DFT results

formula  symmetry  case  theory  defect formation energy [eV]
orthorhombic La2AgN  Cmcm  neutral v_N center, in the nitrogen-rich limit  r2SCAN meta-GGA  3.07
trigonal Cd2SeS  P3m1  neutral v_Se center, in the selenium-rich limit  r²SCAN+rVV10  2.73
triclinic PbBiVO5  P-1  neutral Va_O center, in the oxygen-rich limit  r2SCAN meta-GGA  3.61
monoclinic Cu2ZnIn2S5  Cm  neutral v_Cu center, in the copper-rich limit  r²SCAN+rVV10  0.32